Simulation summary

a-InGaZnO (In:Ga:Zn = 1:1:2), Zn atom (neighbours O at 1.90 and 1.95 Å; nearest metal Ga at 2.82 Å; 1.78 Å from the defect) at an O vacancy with one H 3.4 Å away (charge 0; as H on metal; the missing O was bonded to 1 Ga and 3 Zn; the metals nearest to the vacant site are Zn at 1.8 Å, Ga at 1.8 Å, Zn at 2.9 Å, Zn at 3.4 Å and Zn at 3.4 Å) / r²SCAN (remark: not checked against measurements; a learned potential made the glass; the isotropic part lacks core polarization; this form is never the stable one in HSE06) / ⁶⁷Zn Fermi contact coupling constant: 263 MHz / ⁶⁷Zn hyperfine tensor eigenvalue closest to zero: 250 MHz / principal value of A(⁶⁷Zn) with the second-largest magnitude: 257 MHz / principal value of A(⁶⁷Zn) with the largest magnitude: 282 MHz
amorphous GaZnO_x (Ga/Zn = 2/1), Zn atom (neighbours O at 1.92, 1.96, 2.05 and 2.08 Å; nearest metal Ga at 2.82 Å; 5.16 Å from the defect) at an O vacancy (charge +1; the missing O was bonded to 2 Ga and 1 Zn; nearest metals Ga at 1.9 Å, Zn at 2.2 Å, Ga at 2.7 Å, Ga at 3.1 Å and Ga at 3.3 Å) / LAK on r2SCAN geometries (remark: not checked against measurements; a learned potential made the glass; the isotropic part lacks core polarization; this form is never the stable one in HSE06) / ⁶⁷Zn Fermi contact coupling constant: 14.5 MHz / ⁶⁷Zn hyperfine tensor eigenvalue closest to zero: 13.6 MHz / principal value of A(⁶⁷Zn) with the second-largest magnitude: 13.9 MHz / principal value of A(⁶⁷Zn) with the largest magnitude: 15.9 MHz
amorphous GaZnO_x (Ga/Zn = 1/5), Zn atom (neighbours O at 1.93, 1.95, 1.97 and 2.07 Å; nearest metal Zn at 2.71 Å; 3.67 Å from the defect) at an O vacancy holding one H (charge 0; as H on metal; the missing O was bonded to 4 Zn; nearest metals Zn at 1.8 Å, Zn at 1.9 Å, Zn at 2.1 Å, Zn at 2.4 Å and Zn at 3.6 Å) / HSE06 on r2SCAN geometries (remark: not checked against measurements; a learned potential made the glass; the isotropic part lacks core polarization; this form is never the stable one in HSE06) / ⁶⁷Zn Fermi contact coupling constant: 12.0 MHz / ⁶⁷Zn hyperfine tensor eigenvalue closest to zero: 11.6 MHz / principal value of A(⁶⁷Zn) with the second-largest magnitude: 11.7 MHz / principal value of A(⁶⁷Zn) with the largest magnitude: 12.6 MHz
amorphous In-Ga-Zn oxide (In:Ga:Zn = 1:1:4), Zn atom (neighbours O at 1.95, 1.97, 2.04 and 2.05 Å; nearest metal Zn at 2.84 Å; 6.15 Å from the defect) at an O vacancy holding one H (charge 0; as H on metal; the missing O was bonded to 1 In and 2 Zn; nearest metals Zn at 1.8 Å, Zn at 1.9 Å, In at 2.5 Å, Zn at 2.8 Å and In at 3.0 Å) / HSE06 on r2SCAN geometries (remark: not checked against measurements; a learned potential made the glass; the isotropic part lacks core polarization; this form is never the stable one in HSE06) / ⁶⁷Zn Fermi contact coupling constant: 6.5 MHz / ⁶⁷Zn hyperfine tensor eigenvalue closest to zero: 6.0 MHz / principal value of A(⁶⁷Zn) with the second-largest magnitude: 6.1 MHz / principal value of A(⁶⁷Zn) with the largest magnitude: 7.5 MHz
amorphous In-Ga-Zn oxide (In:Ga:Zn = 2:1:3), Zn atom (neighbours O at 1.95 and 2.05 Å; nearest metal Zn at 2.89 Å; 1.87 Å from the defect) with the most spin in its sphere at an O vacancy holding one H (charge 0; as H on metal; the missing O was bonded to 1 In and 2 Zn; nearest metals Zn at 1.9 Å, In at 2.2 Å, Zn at 2.2 Å, In at 2.8 Å and Zn at 3.1 Å) / HSE06 on r2SCAN geometries (remark: not checked against measurements; a learned potential made the glass; it may ionize in a larger cell; the isotropic part lacks core polarization; this form is never the stable one in HSE06) / ⁶⁷Zn Fermi contact coupling constant: 787 MHz / ⁶⁷Zn hyperfine tensor eigenvalue closest to zero: 777 MHz / principal value of A(⁶⁷Zn) with the second-largest magnitude: 778 MHz / principal value of A(⁶⁷Zn) with the largest magnitude: 805 MHz
a-InGaZnO (In:Ga:Zn = 1:3:6), Zn atom (neighbours O at 1.90 and 1.91 Å; H at 1.63 Å; nearest metal Ga at 2.69 Å; 1.55 Å from the defect) at an O vacancy holding one H (charge 0; as H on metal; the missing O was bonded to 1 Ga and 3 Zn; nearest metals Zn at 1.6 Å, Ga at 1.8 Å, Zn at 2.2 Å, Zn at 2.7 Å and Zn at 3.5 Å) / LAK on r2SCAN geometries (remark: not checked against measurements; a learned potential made the glass; the isotropic part lacks core polarization; this form is never the stable one in HSE06) / ⁶⁷Zn Fermi contact coupling constant: 96.0 MHz / ⁶⁷Zn hyperfine tensor eigenvalue closest to zero: 82.0 MHz / principal value of A(⁶⁷Zn) with the second-largest magnitude: 86.0 MHz / principal value of A(⁶⁷Zn) with the largest magnitude: 119 MHz
amorphous InZnO_x (In/Zn = 1/5), Zn atom (neighbours O at 1.95, 1.96 and 1.99 Å; nearest metal Zn at 2.86 Å; 1.96 Å from the defect) at an O vacancy with one H 2.1 Å away (charge 0; as H on metal; the missing O was bonded to 4 Zn; the metals nearest to the vacant site are Zn at 1.9 Å, Zn at 2.0 Å, Zn at 2.1 Å, Zn at 2.4 Å and Zn at 2.7 Å) / LAK on r2SCAN geometries (remark: not checked against measurements; a learned potential made the glass; it may ionize in a larger cell; the isotropic part lacks core polarization; this form is never the stable one in HSE06) / ⁶⁷Zn Fermi contact coupling constant: 159 MHz / ⁶⁷Zn hyperfine tensor eigenvalue closest to zero: 151 MHz / principal value of A(⁶⁷Zn) with the second-largest magnitude: 152 MHz / principal value of A(⁶⁷Zn) with the largest magnitude: 174 MHz
a-InGaZnO (In:Ga:Zn = 1:3:2), Zn atom (neighbours O at 1.88, 1.92 and 1.93 Å; nearest metal Zn at 2.80 Å; 2.32 Å from the defect) at an O vacancy with one H 4.2 Å away (charge 0; as H on metal; the missing O was bonded to 2 In and 1 Ga; the metals nearest to the vacant site are Ga at 1.9 Å, Zn at 1.9 Å, Zn at 2.3 Å, In at 3.1 Å and Ga at 3.8 Å) / HSE06 on r2SCAN geometries (remark: not checked against measurements; a learned potential made the glass; the isotropic part lacks core polarization; this form is never the stable one in HSE06) / ⁶⁷Zn Fermi contact coupling constant: 15.1 MHz / ⁶⁷Zn hyperfine tensor eigenvalue closest to zero: 12.4 MHz / principal value of A(⁶⁷Zn) with the second-largest magnitude: 13.8 MHz / principal value of A(⁶⁷Zn) with the largest magnitude: 19.0 MHz